Compound & Space group & Method & F$_{vib}$ including zero-point energy at 50 K [meV atom⁻¹] & F$_{vib}$ including zero-point energy at 100 K [meV atom⁻¹] & F$_{vib}$ including zero-point energy at 200 K [meV atom⁻¹] & F$_{vib}$ including zero-point energy at 298 K [meV atom⁻¹] & F$_{vib}$ including zero-point energy at 600 K [meV atom⁻¹] & F$_{vib}$ including zero-point energy at 1000 K [meV atom⁻¹] \\
\hline
C$_6$H$_3$Li$_2$N$_3$O$_7$ & P2$_1$, No. 4 & r2SCAN+rVV10 & 149 & 147 & 140 & 129 & 69 & -52 \\
Cs$_2$Ge$_3$O$_9$Sn & P6$_3$/m, No. 176 & r2SCAN & 65 & 62 & 49 & 28 & -72 & -259 \\
TlSn2Cl5 & I4/mcm & r2SCAN+rVV10 & 18 & 10 & -21 & -63 & -237 & -528 \\
ordered W$_{0.75}$Mo$_{0.25}$S$_2$ & P-6m2, No. 187 & r2SCAN+rVV10 & 53 & 52 & 42 & 23 & -72 & -257 \\
LaNO$_4$ & Pcca, No. 54 & r2SCAN+rVV10 & 89 & 86 & 75 & 57 & -31 & -198 \\
Ga$_2$S$_3$ & Cmc2$_1$, No. 36 & r2SCAN+rVV10 & 41 & 38 & 23 & -2 & -119 & -333 \\
mullite-type Al$_5$BO$_9$ & - & r2SCAN & 100 & 100 & 95 & 86 & 28 & -99 \\
sodalite-type Al$_6$Ca$_4$O$_{13}$ & - & r2SCAN & 80 & 79 & 71 & 57 & -20 & -174 \\
rhombohedral Lu$_6$O$_{12}$U & - & r2SCAN & 58 & 56 & 45 & 25 & -72 & -257 \\
Ca$_2$CuO$_6$Ru & P2$_1$/c, No. 14 & r2SCAN & 61 & 60 & 51 & 35 & -52 & -224 \\
In4Sb3As & P-43m & r2SCAN+rVV10 & 22 & 15 & -13 & -51 & -214 & -490 \\
Cu$_2$O$_5$Sc$_2$ & Pna2$_1$, No. 33 & r2SCAN & 64 & 62 & 54 & 39 & -46 & -214 \\
Al$_8$Fe$_4$U & I4/mmm, No. 139 & r2SCAN & 45 & 43 & 32 & 11 & -93 & -289 \\
Y4SnTe4 & C2/m & r2SCAN+rVV10 & 21 & 15 & -12 & -49 & -209 & -482 \\
Ga$_4$LaMn$_3$O$_{12}$ & Im-3, No. 204 & r2SCAN+U & 68 & 67 & 60 & 45 & -36 & -199 \\
Br$_3$IrTe$_6$ & R-3c, No. 167 & r2SCAN+rVV10 & 19 & 12 & -17 & -58 & -227 & -511 \\